When the reaction Ta-O + HCl → Ta-Cl + H-O of one molecule with one Ta-O bond in amorphous phase of Ta2O5 (before the reactant molecule is introduced, at a 1.9 Å bond chosen as representative, target Ta bound to 6 O, leaving-group O shared by 2 Ta with a bridging angle of 141°) is calculated with r²SCAN+rVV10 (remark: a learned potential made the glass), the Bader effective charge of the Ta being attacked is 2.90 e and the leaving O Bader charge is -1.15 e.

We ran r²SCAN+rVV10 on the reaction Ta-N + HCl → Ta-Cl + H-N of one molecule with one Ta-N bond in amorphous Ta3N5 (at one 2.06 Å bond picked as typical, with the attacked Ta bonded to 5 N, and the leaving N to 4 Ta at angles of 100°, 112° and 134° to the bond, in the product) (remark: a learned potential made the glass; other bonds change too; the molecule splits at another bond first; the attacked bond doesn't fully break) and found that its Bader effective charge of the Ta being attacked is 2.58 e, its leaving N Bader charge is -1.52 e, its Bader charge on the Cl atom of the molecule is -0.70 e and its Bader charge on the transferred H atom is 0.39 e.